Calculated properties

Crystal, Space group, Method, Result
BaNpTiO6, "P-31c, no. 163", r²SCAN+U, occupation n_3d per Ti atom 1.9; centre of gravity of the occupied Ti 3d states with respect to the top of the valence band -3.13 eV; occupation n_2p per O atom 4.7; centre of gravity of the occupied O 2p states with respect to the top of the valence band -2.38 eV
YAgTe2, "P-42_1m, no. 113", r²SCAN+rVV10, electron effective mass in the ab plane 0.70 m_0; electron m* (∥ c) 0.38 m_0
C30H20Cu4N2O16, "P-1, no. 2", r²SCAN+rVV10, occupation n_2p per C atom 2.5; centre of gravity of the occupied C 2p states with respect to the top of the valence band -5.52 eV; occupation n_2p per O atom 4.7; centre of gravity of the occupied O 2p states with respect to the top of the valence band -4.25 eV
Ti4CuAu3, "P4mm, no. 99", r2SCAN, real dielectric function ε1(633 nm) 5.1; absorptive part ε2 of the complex permittivity for 633 nm light 29
lanthanum oxybromide, "P4/nmm, no. 129", r2SCAN, electron effective mass in the ab plane 0.71 m_0; electron m* (∥ c) 1.7 m_0
K4NaCl5, R-3m, r²SCAN+rVV10 shifted to the HSE06 gap, direct-transition absorption onset at α = 1 × 10⁴ cm⁻¹ 6.55 eV; calculated absorption onset energy minus bandgap 0.04 eV; direct-transition absorption onset at α = 10 × 10⁴ cm⁻¹ 7.28 eV; coefficient of direct absorption for 589 nm light 0.00 per μm; η_max of an ideal 0.5 μm thick solar cell (direct transitions only) 0.0 %
Ti2RhPd, "P4/mmm, no. 123", r2SCAN, real dielectric function ε1(633 nm) -4.1; absorptive part ε2 of the complex permittivity for 633 nm light 17
Ti2Co2Zn, "P4/mbm, no. 127", r2SCAN, volume-specific absorption cross-section σ_abs/V of a small sphere in H₂O (400–700 nm) 11 μm²/μm³; volume-specific absorption cross-section σ_abs/V of a small sphere in H₂O (700–1350 nm) 4.6 μm²/μm³